With LAK on r²SCAN geometries, we obtain for an O atom (bonded to 4 Ga; 3.46 Å from the defect) at an O vacancy holding one H (charge -1; as H on metal; the missing O was bonded to 3 Ga; nearest metals Ga at 1.9 Å, Ga at 1.9 Å, Ga at 2.3 Å, Zn at 3.2 Å and Ga at 3.3 Å) in gallium zinc oxide (amorphous, 2 Ga per 1 Zn) (remark: such values missed their lab check; a learned potential made the glass; metals trap two of the electrons, and in HSE06 such forms are almost never as stable as charge +1) a ¹⁷O C_Q of 2.78 MHz.